DFT results

Nb2W2S5Se3 in P3m1, I substituting for Se (site 2 of 3), 1 in 9 | PET-OMAD-S (machine-learned potential) (remark: doubtful: it includes the strain energy of another functional's geometry) | energy of substitution: 0.33 eV
AlGa3P2As2 in Pm | LAK (remark: doubtful: it includes the strain energy of another functional's geometry) | ΔHf: -0.54 eV per atom
GaN (gallium nitride), (10-10)-oriented film, roughly 8 Å in thickness, outermost Ga sites occupied by B | PBEsol | E_vac − E_CBM: 3.93 eV
YPdGe in F-43m, (110) surface, 6.8 Å film | PBE | surface energy: 1.07 J/m2
CsMgBr3 (cesium magnesium bromide) in P63/mmc | PET-MAD-S 1.6+D3(BJ) (machine-learned potential) | volume per atom: 31.9 A^3/atom
AlHfN2F in P-6m2 | PBE | ΔHf: -1.56 eV per atom
MgZnSe2 in P4/mmm | PBE | volume per atom: 20.2 A^3/atom
sulvanite-type copper tantalum sulfide | r²SCAN+rVV10 (remark: doubtful: it includes the strain energy of another functional's geometry) | ΔHf: -0.75 eV per atom
WMoS3Se in Cm, sheet, 1 layer | r²SCAN+D3(BJ) (remark: doubtful) | VBM depth below vacuum: 6.06 eV
CdZnS2 in R3m, neutral Zn antisite on the S site (next to 3 Cd and 1 Zn), 28-atom supercell, elemental reference states | PET-MAD-S 1.6 (machine-learned potential) | formation energy E_f: 3.93 eV
Au2AgSn in P-6m2, (11-20) surface, 8.4 Å film | PBEsol | average nearest-neighbor distance ⟨dNN⟩: 2.728 Å | height difference between the highest and lowest nuclei in the film: 7.350 Å | shortest interatomic distance: 2.700 Å
ZnAl2Se4 in I-4, neutral Al vacancy (site 1 of 2), 35-atom cell, from the pure elements | SCAN (remark: doubtful: it includes the strain energy of another functional's geometry) | formation energy E_f: 5.32 eV
HFeSe2 in Pnnm, (010) surface plane, 5.9 Å thick film | PBE (remark: doubtful) | height difference between the highest and lowest nuclei in the film: 5.615 Å
BaNi2AsP in I4mm, (100) surface plane, 7.9 Å thick film | SevenNet-l3i5 (machine-learned potential) | surface energy: 0.66 J/m2
WMo3O12 in Cm, sheet, 2 layers | rev-vdW-DF2 | cleavage energy Ecl: 0.29 J/m2
Hf4AgCu in C2/m | PET-MAD-S 1.6 (machine-learned potential) | shear modulus (VRH average): 51.01 GPa | E_VRH: 132.7 GPa
CaMgSi in Pnma, (001) surface, 8.2 Å film | PBE (remark: doubtful: it includes the strain energy of another functional's geometry) | surface energy: 0.87 J/m2
NaLaHf2O6 in I-42m | MACE-MPA-0+D3(BJ) (machine-learned potential) | volume per atom: 13.2 A^3/atom
SrZrO3 in Imma, Hf substituting for Zr, 1 in 6 | PET-OMat-S+D3(BJ) (machine-learned potential) | energy of substitution: -0.47 eV
Pb2SnSe3 in I4/mmm, (100) surface plane, 4.3 Å thick film | r2SCAN | surface energy: 0.19 J/m2
HfTiN2 in P4/mmm | PBE | DOS within ~0.4 eV of EF: 0.407 states/eV per atom
L12 Cu3Au in Pm-3m, (111) surface, 8.8 Å film | PBE | surface energy: 1.06 J/m2
IrPt, (010) film, about 8 Å thick, with Ag for the outermost Ir | PBEsol | average nearest-neighbor distance ⟨dNN⟩: 2.674 Å | geometric thickness (center to center of the outermost atoms): 6.173 Å | distance from a substituent to the closest unsubstituted atom of the slab: 2.706 Å
In2GaAl3As6 in C2/m | LDA | a-axis length: 14.38 Å | cell parameter along the b axis: 3.714 Å | lattice constant c: 9.098 Å | density ρ: 5.918 g/cc | average nearest-neighbor distance ⟨dNN⟩: 2.618 Å | conventional-cell β: 106.6 deg